Within RPBE//r²SCAN+rVV10, the etch step (*Ge)2(*GeH)Ge(OH) + H2O(g) → (*Ge)2Ge(OH)2 + *GeH2 (H2O breaking the Ge-Ge dimer bond) on hydrogen-passivated Ge(100)-2×1 surface with one hydrogen atom on each dimer atom (1.28 nm² supercell) (remark: r2SCAN+rVV10 missed its lab check on barriers) is found to have an E_a (from the adsorbed state) of 1.24 eV, a saddle-point energy relative to the separated-reactant asymptote of 1.16 eV and an E_a,rev of 0.83 eV.

Within rev-vdW-DF2//r²SCAN+rVV10, the reaction O-Mn(C5H5)* + N2H4 → O-Mn(NHNH2)* + CpH (co-reactant's ligand exchange; following O-H* + MnCp2 → O-Mn(C5H5)* + CpH; the grafted Mn is bonded to one O and one OH of the surface) on α-cristobalite SiO2(101) surface with a single-silanol density of 4.9 nm⁻² (surface cell area 1.63 nm²) (remark: r2SCAN+rVV10 missed its lab check on barriers; the reference surface isn't in its lowest form) is found to have an E_a from the adsorbed state of 0.91 eV and a ΔE_TS with reactants at infinite separation as reference of -0.03 eV.